Calculated properties

tetragonal Ti4VIn3 (I4/mmm), +2% uniaxial deformation along [100] | r2SCAN+SOC | cell volume per atom: 18 Å^3/atom